formula	symmetry	expt.	method	computed band gap [eV]
calcium thorium hydride (Ca2ThH8)	#71	-	HSE06 hybrid DFT	2.24
Y8Sn3SbTe4	#166	-	r²SCAN+rVV10	0.00
manganese vanadium selenide (Mn3VSe8)	#166	-	HSE06 hybrid DFT	0.00
inverse spinel magnesium gallium oxide	#74	-	HSE06 hybrid DFT	4.55
Rb2MoBr5Cl	#42	-	r²SCAN+U+rVV10	0.93
Rb3ZrF8	I-42m	-	r2SCAN meta-GGA	0.00
C6H4N3Cl	P-1	-	HSE06 hybrid DFT	3.71
silicon(IV) selenide	#36	SiSe2 (phase not stated): band gap 2.4 eV	HSE06 hybrid DFT	1.83
SrF2	P-62m	-	HSE06 hybrid DFT	9.04
CsRbSiTeSe2	C2/m	-	HSE06 hybrid DFT	2.50
InTeSe	P21/c	-	HSE06 hybrid DFT	1.35
TlCu2(SeO3)2	#2	-	HSE06 hybrid DFT	0.28